DFT results

According to SCAN+rVV10, a neutral Te-on-S antisite (site 3 of 7) in Ta2W2S7Te (space group P3m1) (36-atom cell) has a density of states within about 0.4 eV of the Fermi energy of 0.435 states/eV per atom.